Calculated properties

Rh<sub>i</sub> in elemental silicon (charge 0, spin 1/2, about C2v symmetry, nucleus: Si with 4 Si at 2.32 to 2.40 Å and 1 Rh at 2.41 Å, 2.41 Å from the atom with the most spin, mean of 2 alike) was studied in PBEsol on HSE06 geometries (remark: not a gapped ground state in this method; sensitive to the k-mesh; the isotropic part lacks core polarization), where its isotropic hyperfine constant a(²⁹Si) equals -6.83 MHz and its ²⁹Si dipolar hyperfine coupling T (A∥ = a<sub>iso</sub> + 2T) equals -5.64 MHz.